crystal  case  method  remark  (+4/-1) charge transition level above the a-InGaZnO4 VBM [eV]
nitrogen substituting for oxygen near the interface of amorphous SiO2 on amorphous InGaZnO4  in the amorphous InGaZnO4, 1.1 Å away from interface 2  HISS  one site in one model; the defect moves or rebonds away from this site; an unsure charge correction; the same calculation in HSE06 missed its lab check  2.30